First-principles data

4H-SiC (P63mc), interstitial Al, 4H polytype, charge +3, no free-carrier scattering, 1e20 defects/cm³ / HSE06 (partly with r²SCAN force constants) + T-matrix and Boltzmann transport (remark: the same calculation in r2SCAN missed its lab check on dopants that give free carriers; the defect's scattering is probably a little low) / average phonon-defect scattering rate at 2 THz: 0.12 ns⁻¹ / average phonon-defect scattering rate at 3 THz: 0.63 ns⁻¹ / average phonon-defect scattering rate at 4 THz: 2.3 ns⁻¹ / average phonon-defect scattering rate at 6 THz: 19 ns⁻¹ / average phonon-defect scattering rate at 8 THz: 140 ns⁻¹ / average phonon-defect scattering rate at 12 THz: 200 ns⁻¹
C (#227), interstitial Ni (Niᵢ), defect conc. 1E20/cm³, charge 0 / HSE06 (partly with r²SCAN force constants) + T-matrix and Boltzmann transport (remark: the same calculation in r2SCAN missed its lab check; from a small supercell, whose images affect the defect strongly; rough, as an atom is too loosely held to be harmonic) / average phonon-defect scattering rate at 4 THz: 43 ns⁻¹ / average phonon-defect scattering rate at 6 THz: 310 ns⁻¹ / average phonon-defect scattering rate at 8 THz: 67 ns⁻¹ / average phonon-defect scattering rate at 12 THz: 80 ns⁻¹ / average phonon-defect scattering rate at 16 THz: 160 ns⁻¹ / average phonon-defect scattering rate at 24 THz: 170 ns⁻¹